[HSEsol] AsSeCl, neutral Cl vacancy in a sheet, 36-atom cell (remark: doubtful): E_vac − E_CBM = 4.40 eV
[PBEsol] AcHO₂(100) surface (space group P2₁/m, #11), 13.0 Å thin film: E_vac − E_CBM = 1.53 eV
[r2SCAN] CdBaOS, (11-20) slab, about 8 Å thick, orientation given in the ordered crystal's axes, with calcium in place of the outermost barium: E_vac − E_CBM = 2.95 eV
[r2SCAN] Rb₄CsBr₅(100) surface (space group Immm, #71), 9.8 Å thin film: E_vac − E_CBM = 1.19 eV